First-principles data

gas-phase protolysis Ta((CH3)3CN)(N(CH3)2)3 + HCl → Ta((CH3)3CN)(N(CH3)2)2Cl + HN(CH3)2; ωB97X-D3(BJ); Ta–N bond distance (reacting bond, first reactant) 2.00 angstrom; BO_Mayer(Ta–N) of the reacting bond in reactant 1 1.06; Hirshfeld charge of Ta in the first reactant 0.67 e; length of the hydrogen–chlorine bond that reacts in the second reactant 1.28 angstrom; BO_Mayer(H–Cl) of the reacting bond in reactant 2 0.99